First-principles data

Compound	Symmetry	System	Theory	Calculated minimum vertical band gap [eV]	experiment
zinc-blende aluminum arsenide	No. 216	at 1 GPa	GW (G₀W₀@PBE)	2.818	AlAs (F-43m) at ambient pressure: smallest direct gap = 3.02 eV
WSeTe	-	two-dimensional (2D) nanosheet, in-plane εxx = εyy = +2.4%	PBEsol+SOC	0.747	-